Calculations on FrLu₃F₁₀ [P3m1] with r2SCAN meta-GGA yield a first-neighbor distance r(Lu–F) of 2.14 Å and a first-neighbor distance r(Fr–F) of 3.12 Å.